We ran r2SCAN + T-matrix and Boltzmann transport on the N vacancy in β-silicon nitride in P6_3/m (N(6h) site, q = +1, without phonon-electron scattering, defect concentration 1×10²⁰ cm⁻³, directionally averaged) (remark: this method missed its lab check on dopants that give free carriers; the defect's scattering is probably a little low; this method makes the pure crystal's conductivity far too high; a lower structure may have been missed; this charge state may not be the stable one) and found that its additional thermal resistivity at 300 K is 6.4 m K/kW.